compound; system; functional; remark; maximum Gibbs energy rise from the reactants or any minimum to a later transition state at 25 °C [kJ mol⁻¹]; log10 of the Eyring rate constant per bond (s⁻¹) at 25 °C and 1 M etchant
aqueous Si–C bond cleavage in the low-k SiCOH model cluster Si(OH)F₂–CH₃ by H2O with the assistance of ethylenediamine; 3 further explicit waters, etchant at 1 mol/L, associative path; LC-ωPBE-D3(BJ)/SMD//B3LYP-D4; this method missed its lab check; 143.6; -12.4